{"formula": "gaseous InCl2(NEtMe)", "xc": "PBE0-D3(BJ)", "shortest In-Cl distance, centre to ligand [Å]": 2.307, "upper end of the range of central In to ligand Cl distances [Å]": 2.322, "r(In-N) between the central atom and the ligand [Å]": 1.989, "q(In) of the central atom, IAO [e]": 1.00, "QTAIM charge on the central In [e]": 1.61}
{"formula": "gaseous InCl2(OSiMe3)⁺", "case": "doublet, cation of: dichloro(trimethylsiloxo)indium", "xc": "ωB97X-D3(BJ)", "minimum center–ligand bond length r(In–Cl) [Å]": 2.244, "longest center-to-ligand In–Cl distance [Å]": 2.274, "distance between In and O [Å]": 2.012, "Cl–In–Cl angle [deg]": 137, "smallest Cl–In–O valence angle [deg]": 106, "largest Cl–In–O bond angle [deg]": 117}